Within rev-vdW-DF2//r²SCAN+rVV10, the reaction AsH2* → AsH* + H* (decomposition of an adsorbed fragment; the group's H moves to a surface Si atom that is bonded to its site, and its As atom bonds to a surface Si atom that is bonded to its site) at neighbouring atoms of two dimers in one row (Si-AsH2 and Si-H) on otherwise clean Si(001)-2×1 (2.36 nm² cell) (remark: r2SCAN+rVV10 missed its lab check on barriers; a state with two lone dangling bonds may have a lower, spin-polarized form; the reference surface isn't in its lowest form) is found to have a forward activation energy of 0.24 eV and a backward reaction barrier of 0.61 eV. Within HSE06-D3(BJ)//r²SCAN+rVV10, the etch step (*O)GeF3 + H2O(g) → *OH + GeF3(OH)(g) (H2O breaking the last Ge-O back bond; once the site has reacted with 2 HF; Ge in place of the reacting Si atom; the site also has a dative bond to *OH) on α-cristobalite SiO₂ cut along the (101) plane and hydroxylated to 4.9 Q³ Si–OH groups per nm² (supercell cross-section 1.63 nm²) (remark: r2SCAN+rVV10 missed its lab check on barriers) is found to have an activation barrier relative to the adsorbed reactants of 1.07 eV, an energy of the transition state with respect to the infinitely separated reactants of 0.30 eV, a reverse activation energy relative to the adsorbed products of 0.96 eV and a maximum energy increase from any state to any later state along the reaction path, counting desorption of 1.07 eV.